{"compound": "tetragonal Cs2AgPbCl6", "space_group": "I4/m", "system": "neutral Pb vacancy defect, 40-atom cell", "method": "DFT (LDA)", "remark": "doubtful: the average over energy may be far from the value at the Fermi level itself, and can even change the other way", "D(E) averaged from about 0.4 eV below to about 0.4 eV above E_F [states/eV per atom]": 0.185}
{"compound": "hexagonal Nb3Se4", "space_group": "P6_3/m", "system": "substitutional Si impurity at the Nb site, 1 in 12", "method": "DFT-PBEsol", "D(E) averaged from about 0.4 eV below to about 0.4 eV above E_F [states/eV per atom]": 0.444}
{"compound": "BaSi2", "system": "(010)-cut slab, about 8 Å thick, with La for the outermost Ba", "method": "DFT-PBEsol", "D(E) averaged from about 0.2 eV below to about 0.2 eV above E_F [states/eV per atom]": 0.422}
{"compound": "NbAgIn2", "space_group": "P4/mmm", "method": "DFT-PBEsol", "D(E) averaged from about 0.4 eV below to about 0.4 eV above E_F [states/eV per atom]": 0.400}
{"compound": "RbHS", "space_group": "R3m", "system": "(11-20) surface, 10.3 Å film", "method": "DFT-HSE06", "E_surf [J/m^2]": 0.18}
{"compound": "zeta′-Au5Sn", "system": "(10-10) surface, 8.8 Å film", "method": "DFT-r2SCAN", "computed bandgap [eV]": 0.00, "measured": "bulk Au5Sn (R32): band gap 0 eV (a metal, no gap)"}
{"compound": "HfRuSi", "space_group": "Pnma", "system": "(100) surface, 6.4 Å film", "method": "PET-OMAD-S (machine-learned potential)", "E_surf [J/m^2]": 2.60}
{"compound": "BaMgS2", "system": "(001)-cut slab, about 9 Å thick (on the ordered crystal's own axes)", "method": "DFT (LDA)", "conduction band minimum below the vacuum level [eV]": 2.63}
{"compound": "Ag2ClI", "space_group": "I-42d", "method": "PBEsol+D3(BJ)", "remark": "doubtful: it relaxed to a cell whose proportions differ from the given one's by over 8%", "directional harmonic mean hole mass ⟨1/m_h*⟩⁻¹ [mₑ]": 0.601, "highest Γ-point phonon frequency of the simulation cell [cm^-1]": 220.2}
{"compound": "rhombohedral Mg3Cd5S8", "space_group": "R3m", "system": "neutral antisite Mg on the Cd sublattice (site 2 of 5), 48-atom cell, from the pure elements", "method": "DFT-HSE06", "remark": "doubtful: it includes the strain energy of another functional's geometry", "defect formation enthalpy ΔH_f [eV]": -1.63}
{"compound": "tetragonal Pb2SeTe", "space_group": "I4_1/amd", "system": "neutral antisite Se on the Pb sublattice, 32-atom cell", "method": "optB86b-vdW", "remark": "doubtful: the moment doesn't fit the electron count, so bands are partly filled on this k-mesh", "total spin moment m_s of the cell [Bohr magnetons]": 1.002, "maximum spin magnetic moment on a single atom [Bohr magnetons]": 0.266}
{"compound": "HgPb2Br4", "space_group": "C2/m", "system": "neutral Br-on-Hg antisite, 35-atom cell, from the pure elements", "method": "DFT (LDA)", "remark": "doubtful: it includes the strain energy of another functional's geometry", "defect formation enthalpy ΔH_f [eV]": -0.18}